First-principles data

Crystal  System  Method  Remark  Isotropic ²⁷Al HFCC [MHz]  ²⁷Al dipolar hyperfine coupling b (A∥ = a_iso + 2b) [MHz]
corundum (Al2O3)  complex formed by the O self-interstitial and the O self-interstitial, charge +1, spin 1/2, about C1 symmetry, nucleus: Al with 6 O at 1.77 to 2.16 Å, 2.85 Å from the atom with the most spin  PBEsol on HSE06 geometries  the isotropic part lacks core polarization  -4.21  0.84
AlN  complex formed by the Al vacancy and a H interstitial, charge -1, spin 1/2, about Cs symmetry, nucleus: Al with 4 N at 1.87 to 1.90 Å, 1.87 Å from the atom with the most spin  r²SCAN on HSE06 geometries  the isotropic part lacks core polarization  -26.7  0.92